{"compound": "α-cristobalite SiO2(101) with 4.9 F per nm²", "system": "C atom (bonded to 3 H and N; one of 2 alike) of intact adsorbed HNMe2, coverage 0.61 per nm²", "method": "HSE06 ΔSCF on r²SCAN+rVV10 geometries", "remark": "its lab check passed, but had no case like this", "EB(C 1s) (adsorbate-free surface E_vac = 0, calibrated to one experimental line) [eV]": 292.38}
{"compound": "Ru(0001) with one hcp-bound O atom per four top-layer Ru atoms (2×2 periodicity)", "system": "C atom (bonded to H, O and C, and to Ru of the surface) of intact adsorbed butanal, adsorbed at an areal density of 0.99/nm²", "method": "PBEsol ΔSCF on r²SCAN+rVV10 geometries", "remark": "its lab check passed, but had no case like this", "C 1s binding energy (referenced to the Fermi level, calibrated to one measured line) [eV]": 284.69}
{"compound": "clean Ir(111) surface", "system": "C atom (bonded to H and 2 C, and to 2 Ir of the surface; C-C 1.45 to 1.48 Å, C-surface Ir 2.14 to 2.34 Å) of intact adsorbed CoCp2, adsorbed at an areal density of 0.98/nm²", "method": "PBEsol ΔSCF on r²SCAN+rVV10 geometries", "remark": "its lab check passed, but had no case like this; partly dissociated, with a bond stretched by over 18%", "C 1s binding energy (referenced to the Fermi level, calibrated to one measured line) [eV]": 284.88}
{"compound": "clean Mo(110) surface", "system": "C atom (in C5H15N2Si; bonded to 3 H and N; C-N 1.45 Å; one of 2 alike) of reacted SiMe2(NMe2)2 (split into C5H15N2Si (on Mo) and CH3 (on Mo)), adsorbed at an areal density of 0.89/nm²", "method": "r²SCAN ΔSCF on r²SCAN+rVV10 geometries", "remark": "its lab check passed, but had no case like this; other products may be lower", "C 1s binding energy (referenced to the Fermi level, calibrated to one measured line) [eV]": 285.50}
{"compound": "bare m-HfO2(-111) surface", "system": "C atom (bonded to 3 H and Al, and to Hf of the surface) of intact adsorbed AlMe2Cl, adsorbed at an areal density of 0.76/nm²", "method": "HSE06 ΔSCF on r²SCAN+rVV10 geometries", "remark": "its lab check passed, but had no case like this", "EB(C 1s) (adsorbate-free surface E_vac = 0, calibrated to one experimental line) [eV]": 288.84}
{"compound": "clean (100) surface of silicon with p(2×2) ordering of buckled dimers", "system": "C atom (bonded to 2 O, and to Si of the surface) of intact adsorbed CO2, adsorbed at an areal density of 0.85/nm²", "method": "PBEsol ΔSCF on r²SCAN+rVV10 geometries", "remark": "less sure, as electrons probably drifted into a level that the hole pulls down", "EB(C 1s) (adsorbate-free surface E_vac = 0, calibrated to one experimental line) [eV]": 292.08}
{"compound": "hydroxylated α-Al2O3(0001), with 15.3 bridging OH per nm²", "system": "C atom (in C4H10Al; bonded to 3 H and C; one of 2 alike) of the adsorbed product of the step O-H* + AlEt3 → O-AlEt2* + C2H6, coverage 0.73 per nm²", "method": "r²SCAN ΔSCF on r²SCAN+rVV10 geometries", "remark": "its lab check passed, but had no case like this; the product may have lower forms", "EB(C 1s) (adsorbate-free surface E_vac = 0, calibrated to one experimental line) [eV]": 288.77}